Computed values

rhombohedral GaNaO2 (space group R-3m)
functional: vdW-DF3-opt2
remark: doubtful
lowest optical phonon at the zone centre (negative if imaginary): 167.5 cm⁻¹